diamond cubic Si (space group Fd-3m), Sb on Si's site next to interstitial C, charge +2, spin 1/2, about Cs symmetry, nucleus: Si with 1 C at 1.77 Å and 2 Si at 2.29 Å, 1.77 Å from the atom with the most spin; HSE06; atomic spin population (Voronoi partitioning): 0.009 electrons; s contribution to the site's PAW-sphere spin magnetisation: -0.004 electrons; site-projected net spin of p character (PAW sphere): -0.010 electrons; N_d↑ − N_d↓ in the atom's PAW sphere: 0.015 electrons